- NaCrP (P4/nmm): r2SCAN+rVV10 shear modulus 27 GPa, Young's modulus 68 GPa
- NaTa11B4Bi2 (Pmmm): r²SCAN volume 16.5 Å³ per atom